PBEsol on HSE06 geometries run on alpha-quartz SiO2, C-Ge pair (CO–GeSi), defect charge -1, electron spin 1/2, point symmetry ~C1 finished: summed spin population Σρ(C) = 0.79 electrons, summed spin population Σρ(Ge) = 0.03 electrons, summed spin population Σρ(O) = 0.13 electrons, summed spin population Σρ(Si) = 0.04 electrons
ωB97M-V/SMD//B3LYP-D4 run on H2SO4-promoted Si–N hydrolysis of the silicon nitride model cluster Si(NH2)3-N(SiH3)2 in water, 3 more waters included explicitly, 1 mol dm⁻³ etchant with its components already associated, proceeds associatively (remark: this method missed its lab check; in ωB97M-V/SMD it lies below a neighboring minimum, so is no barrier from that side) finished: relative free energy of the second transition structure (H transfer) at 25 °C, with the sum of the isolated reactants set to zero = -45.0 kJ mol⁻¹
HSE06 ΔSCF run on amorphous HfO2 on amorphous In2O3, Hf atom (bonded to 6 O at 2.04 to 2.33 Å; 1.9 Å from the defect's centre; 0.4 Å into the amorphous HfO2 from the interface) at an O vacancy with added 2 H (charge +4; 0.3 Å into the amorphous In2O3 from the interface) in a stack (remark: atoms' shifts narrowly missed their lab check; one small model of the interface; includes a wider rearrangement of the stack; atoms move off their sites; the passivant doesn't stay bonded at the defect; the frozen core made Hf's shifts 21% too large in test molecules) finished: Hf 4f binding energy shift relative to the average inside the defect-free amorphous HfO2 = 0.45 eV
r²SCAN+rVV10//rev-vdW-DF2 run on AlH(CH3)I adsorbed on Al-terminated theta-CuAl2(001) (remark: the same calculation in rev-vdW-DF2 missed its lab check) finished: adsorption energy ΔE_ads (exothermic negative) = -2.06 eV, formation energy taking Al(s), CH4(g), HI(g) and H2(g) as the reference states = -1.90 eV
r²SCAN+rVV10 run on tetragonal P4mm BaTiO3(001) slab between two Ir-terminated IrAl(001) contacts held at the same potential, 16 cation planes thick, ending in TiO2 below and BaO above, CsCl-type IrAl strained to fit the film, abrupt single-domain model, polarized away from the top interface (remark: not checked against measurements; the electrode is strained by up to 6.2%; carriers spilled into the film in r2SCAN+rVV10, so barriers and fields reflect a pinned band edge, not the interface) finished: out-of-plane E-field in the film (negative if depolarizing) = 0.3 MV/cm
HSE06-D3(BJ)//r²SCAN+rVV10 run on amorphous Si3N4 surface with 4.3 NH2 nm⁻² and 4.3 NH nm⁻², reaction Ru(tmm)(CO)3 → Ru(tmm)(CO)2* + CO (Ru(tmm)(CO)3 = tricarbonyl(trimethylenemethane)ruthenium) at a full inhibitor layer of acetylacetone (enol) (bound by Hacac + NH2* → C5H7O2* + NH3; 3.4 per nm²), less one molecule per cell,, 1.16 nm² supercell (remark: not checked against measurements; from a constrained structure, not a true saddle; its edge-sharing tetrahedra may be unusually reactive; one patch of a glass that a learned potential made; the slab has a lower form) finished: E_TS − E(separated reactants) = 1.39 eV, E_TS − E_IS, with the adsorbed state as initial state (IS) = 1.98 eV, change in transition-state energy due to the inhibitor (inhibited − uninhibited, most favorable site on each) = 0.55 eV
r²SCAN with HSE06 band edges run on α-quartz GeO2, Ru at an interstitial site (Ru_i) (remark: a lower state may be missing; less sure for a partly filled d or f shell; the host's gap may be too narrow) finished: E(+/0) - E_VBM = 3.63 eV, E_CBM - E(+/0) = 1.86 eV
TASK run on interstitial H near the interface of nitrided SiO2 on 4H-SiC(11-20), host a-SiO2, depth from interface 2: 3.8 Å, bonded neighbors: 1 N at q = +1, 1 Si at q = -1 (remark: one site in one model; one charge is only metastable; its depth differs with its charge; the same calculation in HSE06 missed its lab check) finished: thermodynamic charge-state transition energy (+1/0) measured from the valence band top of 4H-SiC = 3.36 eV